Computed values

a free-standing (112) film of 8 cation layers cut from tetragonal (P42/nmc) ZrO2 (indexed on a 3.6 × 3.6 × 5.2 Å cell, with 1 × (3 O replaced by 2 N) on each face per 37 Å² cell) was studied in PBEsol on r2SCAN+rVV10 geometries (remark: not checked against measurements), where its energy of the crystal that it was cut from relative to the bulk monoclinic (P21/c) phase equals 78.7 meV per cation.
Within r2SCAN on r2SCAN+rVV10 geometries, a slab model of the orthorhombic Pca21 HfO2 (001) surface (free-standing, 6 cation layers) (polar axis c, with 1 × (O replaced by 2 F) on each face per 26 Å² cell, faces named by its polarization as cut) (remark: not checked against measurements) is found to have an energy of the crystal that it was cut from relative to the bulk monoclinic (P21/c) phase of 61.7 meV per cation.
Within r2SCAN on r2SCAN+rVV10 geometries, a slab model of the orthorhombic Pca21 Hf0.5Zr0.5O2 (111) surface (free-standing, 5 cation layers) (polar axis c, Hf and Zr in alternate planes, with 1 HF taken up on each face per 45 Å² cell) (remark: not checked against measurements) is found to have an energy of the crystal that it was cut from relative to the bulk monoclinic (P21/c) phase of 54.6 meV per cation.